Ag7NiO2 (space group R-3m, No. 166) (ion: Ag, by: vacancy) was studied in the learned potential PET-OMat (on structures that it relaxed and DFT didn't), where its silver vacancy migration energy E_m (machine-learning interatomic potential) equals 0.59 eV.